Crystal; Space group; Case; Theory; Remark; Result
α-Al2O3; R-3c; Sc on Al's site, net spin 0 μB at charge 0 and 1 μB at charge -1; HSE06 hybrid DFT; such values missed their lab check; "Franck–Condon shift d_FC in charge state 0, from the geometry of charge state -1 1.14 eV; Huang–Rhys factor for lattice relaxation after the charge-state change -1 → 0, evaluated in charge state 0 13; effective phonon frequency ħΩ for charge state 0 in the 0/-1 configuration coordinate diagram 76 meV; effective phonon frequency ħΩ for charge state -1 in the 0/-1 configuration coordinate diagram 74 meV; full width at half maximum of the emission band at 0 K for hole capture at charge -1 0.74 eV"
α-quartz O2Si; P3221, #154; (Sn_Si–S_O) defect complex, total magnetic moment 0 μB for q = +2 and 1 μB for q = +1, metastable configuration at q = +2; r2SCAN meta-GGA; "it has rearranged away from the named sites; one charge is never the lowest (negative U); one charge would lose its carrier to a band; such values missed their lab check"; Franck–Condon shift d_FC in charge state +1, from the geometry of charge state +2 3.30 eV
β-Ga2O3; C2/m; Be on Ga's site, on the Ga site with 4 O neighbours at a mean 1.84 Å, net spin 1 μB at charge 0 and 0 μB at charge -1; DD-r2SCAN; such values missed their lab check; "Franck–Condon shift d_FC in charge state 0, from the geometry of charge state -1 1.57 eV; Huang–Rhys factor for lattice relaxation after the charge-state change -1 → 0, evaluated in charge state 0 39; effective phonon frequency ħΩ for charge state 0 in the 0/-1 configuration coordinate diagram 36 meV; Franck–Condon shift d_FC in charge state -1, from the geometry of charge state 0 1.73 eV; Huang–Rhys factor for lattice relaxation after the charge-state change 0 → -1, evaluated in charge state -1 37; effective phonon frequency ħΩ for charge state -1 in the 0/-1 configuration coordinate diagram 43 meV"
HfZrO4; Pc; S on O's site, on the O site with 2 Hf + 1 Zr neighbours at a mean 2.11 Å, net spin 1 μB at charge +3 and 0 μB at charge +2, in a metastable form at charge +3; DD-r2SCAN; "one charge is never the lowest (negative U); such values missed their lab check"; "Franck–Condon shift d_FC in charge state +3, from the geometry of charge state +2 0.93 eV; Huang–Rhys factor for lattice relaxation after the charge-state change +2 → +3, evaluated in charge state +3 28; effective phonon frequency ħΩ for charge state +3 in the +3/+2 configuration coordinate diagram 26 meV; Franck–Condon shift d_FC in charge state +2, from the geometry of charge state +3 1.37 eV; Huang–Rhys factor for lattice relaxation after the charge-state change +3 → +2, evaluated in charge state +2 40; effective phonon frequency ħΩ for charge state +2 in the +3/+2 configuration coordinate diagram 30 meV"
baddeleyite (O2Zr); -; vanadium substitutional on Zr, M_tot = 1 μ_B at q = 0, M_tot = 2 μ_B at q = -1; HISS; such values missed their lab check; "Franck–Condon shift d_FC in charge state 0, from the geometry of charge state -1 1.23 eV; Huang–Rhys factor for lattice relaxation after the charge-state change -1 → 0, evaluated in charge state 0 27; effective phonon frequency ħΩ for charge state 0 in the 0/-1 configuration coordinate diagram 40 meV; Franck–Condon shift d_FC in charge state -1, from the geometry of charge state 0 1.60 eV; Huang–Rhys factor for lattice relaxation after the charge-state change 0 → -1, evaluated in charge state -1 40; effective phonon frequency ħΩ for charge state -1 in the 0/-1 configuration coordinate diagram 36 meV"
baddeleyite-type HfO2; -; (H_i–Sn_Hf) defect complex, total magnetic moment 0 μB for q = -1 and 1 μB for q = -2, metastable configuration at q = -1; r2SCAN meta-GGA; "one charge is never the lowest (negative U); the pair isn't bound at some charges; from an extrapolated curve; such values missed their lab check"; "Franck–Condon shift d_FC in charge state -2, from the geometry of charge state -1 0.95 eV; Huang–Rhys factor for lattice relaxation after the charge-state change -1 → -2, evaluated in charge state -2 22"
Ge; -; (O_i–Bi_Ge) defect complex, M_tot = 1 μ_B at q = 0, M_tot = 0 μ_B at q = -1; HSE06 hybrid DFT; "one charge is never the lowest (negative U); the pair isn't bound at some charges; such values missed their lab check"; "Franck–Condon shift d_FC in charge state 0, from the geometry of charge state -1 0.23 eV; Huang–Rhys factor for lattice relaxation after the charge-state change -1 → 0, evaluated in charge state 0 24; effective phonon frequency ħΩ for charge state 0 in the 0/-1 configuration coordinate diagram 10 meV; Franck–Condon shift d_FC in charge state -1, from the geometry of charge state 0 0.41 eV; Huang–Rhys factor for lattice relaxation after the charge-state change 0 → -1, evaluated in charge state -1 27; effective phonon frequency ħΩ for charge state -1 in the 0/-1 configuration coordinate diagram 15 meV"
GaN; -; (Mn_Ga–Ge_Ga) defect complex, M_tot = 3 μ_B at q = +2, M_tot = 4 μ_B at q = +1; HISS; "the pair isn't bound at some charges; such values missed their lab check"; "Franck–Condon shift d_FC in charge state +2, from the geometry of charge state +1 0.59 eV; Huang–Rhys factor for lattice relaxation after the charge-state change +1 → +2, evaluated in charge state +2 11; effective phonon frequency ħΩ for charge state +2 in the +2/+1 configuration coordinate diagram 48 meV; Franck–Condon shift d_FC in charge state +1, from the geometry of charge state +2 0.75 eV; Huang–Rhys factor for lattice relaxation after the charge-state change +2 → +1, evaluated in charge state +1 13; effective phonon frequency ħΩ for charge state +1 in the +2/+1 configuration coordinate diagram 52 meV"
GaInO4Zn; P2/m, #10; (V_In–Si_Ga) defect complex, ordered-cation cell, In site, coordination number 6 (O), d_avg = 2.19 Å, M = 2 μB (q = +2), M = 1 μB (q = +1); r2SCAN meta-GGA; "the same atoms are lower as another defect; such values missed their lab check"; Franck–Condon shift d_FC in charge state +1, from the geometry of charge state +2 1.56 eV
4H-CSi; P63mc, #186; (V_C–Sc_Si) defect complex, at the h site of C and the k site of Si, spin moment 0 μB in charge state +1 and 1 μB in charge state 0; DD-r2SCAN; such values missed their lab check; "Franck–Condon shift d_FC in charge state +1, from the geometry of charge state 0 0.50 eV; Huang–Rhys factor for lattice relaxation after the charge-state change 0 → +1, evaluated in charge state +1 10; effective phonon frequency ħΩ for charge state +1 in the +1/0 configuration coordinate diagram 43 meV; Franck–Condon shift d_FC in charge state 0, from the geometry of charge state +1 0.48 eV; Huang–Rhys factor for lattice relaxation after the charge-state change +1 → 0, evaluated in charge state 0 9.9; effective phonon frequency ħΩ for charge state 0 in the +1/0 configuration coordinate diagram 42 meV"
wurtzite ZnO; P63mc; N on O's site next to interstitial H, net spin 1 μB at charge +1 and 0 μB at charge 0, in a metastable form at charge +1; DD-r2SCAN; such values missed their lab check; Franck–Condon shift d_FC in charge state 0, from the geometry of charge state +1 1.37 eV
wurtzite AlN; P63mc; interstitial O, net spin 1 μB at charge -1 and 0 μB at charge -2, in a metastable form at charge -1; HISS; "one charge is never the lowest (negative U); such values missed their lab check"; "Franck–Condon shift d_FC in charge state -1, from the geometry of charge state -2 1.17 eV; Huang–Rhys factor for lattice relaxation after the charge-state change -2 → -1, evaluated in charge state -1 24; effective phonon frequency ħΩ for charge state -1 in the -1/-2 configuration coordinate diagram 45 meV; Franck–Condon shift d_FC in charge state -2, from the geometry of charge state -1 1.87 eV; Huang–Rhys factor for lattice relaxation after the charge-state change -1 → -2, evaluated in charge state -2 38; effective phonon frequency ħΩ for charge state -2 in the -1/-2 configuration coordinate diagram 46 meV"
hexagonal La2O3; P-3m1; Fe on La's site, net spin 7 μB at charge +2 and 6 μB at charge +1; HISS; such values missed their lab check; "Franck–Condon shift d_FC in charge state +2, from the geometry of charge state +1 1.13 eV; Huang–Rhys factor for lattice relaxation after the charge-state change +1 → +2, evaluated in charge state +2 54; effective phonon frequency ħΩ for charge state +2 in the +2/+1 configuration coordinate diagram 17 meV; Franck–Condon shift d_FC in charge state +1, from the geometry of charge state +2 1.37 eV; Huang–Rhys factor for lattice relaxation after the charge-state change +2 → +1, evaluated in charge state +1 56; effective phonon frequency ħΩ for charge state +1 in the +2/+1 configuration coordinate diagram 21 meV"
Si; -; (In_Si–Ge_Si) defect complex, M_tot = 1 μ_B at q = 0, M_tot = 0 μ_B at q = -1; HSE06 hybrid DFT; "from an extrapolated curve; such values missed their lab check"; "Franck–Condon shift d_FC in charge state 0, from the geometry of charge state -1 0.11 eV; Huang–Rhys factor for lattice relaxation after the charge-state change -1 → 0, evaluated in charge state 0 4.9"
cubic AsB; -; point defect V_As, M_tot = 0 μ_B at q = +1, M_tot = 1 μ_B at q = 0; r2SCAN meta-GGA; "the same atoms are lower as another defect; such values missed their lab check"; "Franck–Condon shift d_FC in charge state +1, from the geometry of charge state 0 0.06 eV; Huang–Rhys factor for lattice relaxation after the charge-state change 0 → +1, evaluated in charge state +1 2.0; effective phonon frequency ħΩ for charge state +1 in the +1/0 configuration coordinate diagram 28 meV; Franck–Condon shift d_FC in charge state 0, from the geometry of charge state +1 0.06 eV; Huang–Rhys factor for lattice relaxation after the charge-state change +1 → 0, evaluated in charge state 0 2.0; effective phonon frequency ħΩ for charge state 0 in the +1/0 configuration coordinate diagram 28 meV"
diamond (C); -; point defect Pd_C, M_tot = 1 μ_B at q = +1, M_tot = 2 μ_B at q = 0; r2SCAN meta-GGA; "the spin is unsure; such values missed their lab check"; "Franck–Condon shift d_FC in charge state +1, from the geometry of charge state 0 0.21 eV; Huang–Rhys factor for lattice relaxation after the charge-state change 0 → +1, evaluated in charge state +1 6.4; effective phonon frequency ħΩ for charge state +1 in the +1/0 configuration coordinate diagram 33 meV; Franck–Condon shift d_FC in charge state 0, from the geometry of charge state +1 0.20 eV; Huang–Rhys factor for lattice relaxation after the charge-state change +1 → 0, evaluated in charge state 0 6.0; effective phonon frequency ħΩ for charge state 0 in the +1/0 configuration coordinate diagram 33 meV"
bixbyite In2O3; -; (H_i–N_O) defect complex, total magnetic moment 0 μB for q = +2 and 1 μB for q = +1, metastable configuration at q = +2; DD-r2SCAN; "one charge is never the lowest (negative U); a lower electronic state was found; such values missed their lab check"; Franck–Condon shift d_FC in charge state +2, from the geometry of charge state +1 2.10 eV
beta-N4Si3; -; (C_Si–Al_Si) defect complex, total magnetic moment 1 μB for q = 0 and 0 μB for q = -1, metastable configuration at q = 0; r2SCAN meta-GGA; "from an extrapolated curve; such values missed their lab check"; "Franck–Condon shift d_FC in charge state 0, from the geometry of charge state -1 0.61 eV; Huang–Rhys factor for lattice relaxation after the charge-state change -1 → 0, evaluated in charge state 0 9.3"